First-principles data

formula & system & theory & remark & infrared intensity I⊥ (per cell, field perpendicular to the surface plane) [km/mol] \\
\hline
Si(001)-(2×1) surface terminated with hydrogen except at the reaction site & band of the B-Cl stretch of Cl bonded to B (mixed with the Si-B stretch of B bonded to two Cl and Si; one mode per cell) at the reacting site after the step BCl3(g) → BCl2* + Cl* (at the two atoms of one dimer (bare Si and bare Si)), cell area 2.4 nm² & r2SCAN+rVV10 & not checked against measurements; this method's intensities are noisy on Si and Ge, and weak ones by twofold or more; the product may have lower forms & 38 \\